{"compound": "Fe7Co", "space_group": "Im-3m", "system": "interstitial Al", "method": "DFT (r2SCAN)", "change of the cell's net moment with one Al atom added [μB]": 0.13}